Task: estimate the PBE+D3(BJ) result for the point defect Si_As in CuAu-ordered Al₀.₅In₀.₅As (25% Si doping).
Answer: calculated energy gap between occupied and unoccupied states 0.000 eV

Task: estimate the PBEsol result for In substituting for Ge (site 1 of 3) in Ge3Si (P-6m2) (1 in 24).
Answer: calculated energy gap between occupied and unoccupied states 0.000 eV

Task: estimate the HSEsol result for the point defect Cr_Ge in ordered Sn₀.₅Ge₀.₅O₂ (Cmmm) (1 in every 4 substituted).
Answer: calculated energy gap between occupied and unoccupied states 1.875 eV, net spin magnetization integrated over the cell 2 μB and maximum local spin moment 2.089 μB

Q: What does HSEsol give for a neutral Te vacancy (site 1 of 6) in a sheet of InSb3Te6 (20-atom cell)?
A: The calculated energy gap between occupied and unoccupied states is 0.108 eV.